Sr3Co(CN)3 [P63/m], substitutional S impurity at the N site (SN) by r2SCAN with HSE06 band edges (remark: further charges may be stable) => emission width at 300 K (hole capture at charge -2) 0.49 eV
MnNb3O6 [C2/m], (10-1) surface, ending in 4 O over half a plane of Mn and Nb by r2SCAN => surface energy 1.0 J/m2
ternary skutterudite Rh2Ge3Se3 [R-3], F on Se's site, site 18f at 0.02 0.19 0.33, in the growth that favours it most by r2SCAN with HSE06 band edges => formation energy with Fermi level in mid gap 1.80 eV
Ba3HfF10 [Cmcm], substitutional Sm impurity at the Ba site (SmBa), Wyckoff 4c, x = 0, y = 0.11, z = 0.25, in the chemical potential limit that most favors the defect by r2SCAN with HSE06 band edges (remark: further charges may be stable) => formation energy with Fermi level at valence band top (charge +1) -6.01 eV, formation energy with Fermi level at valence band top (charge 0) 1.92 eV, formation energy with Fermi level at valence band top (charge -1) 10.26 eV, formation energy with Fermi level at valence band top (charge -2) 18.43 eV, formation energy with Fermi level at valence band top (charge -3) 27.35 eV
inverse spinel Mg2SnO4 [Imma], substitutional Al impurity at the Sn site (AlSn) by HSE06 => transition level above valence band (0/-1) 1.28 eV, transition level below conduction band (0/-1) 3.20 eV
tetragonal Er2Ge2O7 [P41212, No. 92], Ge on the Er site by r2SCAN with HSE06 band edges (remark: further charges may be stable; 4f levels left out) => transition level above valence band (+1/-1) 3.43 eV, transition level below conduction band (+1/-1) 2.34 eV
Sr2TbAlSe5 [Cmc21], substitutional Li impurity at the Sr site (LiSr), 4a site at x = 0, y = 0.12, z = 0, growth conditions giving the lowest defect formation energy by r2SCAN+rVV10 with HSE06 band edges => formation energy with Fermi level at valence band top (charge +1) 1.29 eV, formation energy with Fermi level at valence band top (charge 0) 1.31 eV, formation energy with Fermi level at valence band top (charge -1) 1.80 eV
chalcopyrite-type CuPN2, substitutional O impurity at the N site (ON) by r2SCAN with HSE06 band edges => transition level above valence band (+1/-1) 2.12 eV, transition level below conduction band (+1/-1) 1.17 eV